DFT results

With PBE+U, we obtain for GdOsGa3 (Pm-3m) a formation energy from the elements of -0.45 eV per atom. Calculations on Ba2ScNbO6 (P4/mmm) with rSCAN (remark: doubtful: it includes the strain energy of another functional's geometry) yield a formation energy from the elements of -3.35 eV per atom.